TiHfTaSe6 (space group P3m1), neutral H interstitial, 36-atom cell, from the pure elements by r2SCAN+D3(BJ) -> defect formation enthalpy ΔH_f 0.7 eV
ordered In0.5Ga0.375Al0.125P (space group Pm), neutral Ga-on-P antisite (site 6 of 8), 32 atoms per supercell, pure elements as reference by PET-OMat-S (machine-learned potential) -> defect formation enthalpy ΔH_f 2.5 eV
AgAl3As2Te2 (space group P-4m2), Se substituting for Te, 1 of 8 replaced by HSE06 -> calculated max. energy gap near E_F 1.519 eV, calculated E_LUMO − E_HOMO 1.519 eV
ZnSn2 (space group Fm-3m) by r2SCAN+SOC (remark: doubtful) -> D(E) averaged from about 0.4 eV below to about 0.4 eV above E_F 0.300 states/eV per atom